DFT results

r2SCAN meta-GGA gives the (110) surface plane of LaSi$_{2}$P$_{6}$ (space group No. 36) (terminated by 2 P over LaSiP) a work function φ of 4.86 eV.
r2SCAN meta-GGA gives the (011) surface plane of Sr$_{3}$Al$_{2}$Si$_{2}$ (space group No. 71) (terminated by Sr over Si and, on the other side, terminated by Sr over Sr and Si) a surface energy averaged over both terminations of 0.90 J m-2 and a half the trace of the mean surface stress tensor (tensile positive) of 0.4 N/m.
r2SCAN meta-GGA gives a random alloy of Nb$_{3}$Te$_{0.75}$Sn$_{0.25}$ (space group No. 223) a formation energy per atom of -0.26 eV per atom.
HSE06 hybrid DFT predicts that the Pd2US4(001) surface (space group I41/a) (terminated by a half layer of Pd, with 2 S beneath, from the bulk band edges) has an ionization energy of 6.84 eV.